{"compound": "InGaZnO4 in the amorphous phase", "system": "O atom (bonded to 2 In and 1 Ga; 2.60 Å from the defect) at an O vacancy holding two H (charge 0; as two H on metals; the missing O was bonded to 2 In and 1 Ga; nearest metals In at 2.0 Å, Ga at 2.0 Å, In at 2.9 Å, Ga at 3.6 Å and Ga at 3.9 Å)", "method": "LAK on r2SCAN geometries", "remark": "such values missed their lab check; a learned potential made the glass; includes a lasting rearrangement of the glass", "quadrupole coupling C_Q of ¹⁷O [MHz]": 4.55}